DFT results

(101) surface of α-cristobalite SiO₂ with 4.9 fluorine atoms per square nanometer, etch step (*O)2SiF2 + CHF3(g) → (*O)SiF3 + *OCHF2 (CHF3 breaking the Si-O back bond; once the site has reacted with 1 HF), 1.63 nm² cell | r2SCAN+rVV10 | pre-reaction highest occupied energy level of the slab with respect to vacuum: -9.26 eV | slab LUMO energy vs. vacuum before the reaction step: -2.27 eV | μ⊥(TS) − μ⊥(initial surface) per cell, positive toward the vacuum: 0.29 e Å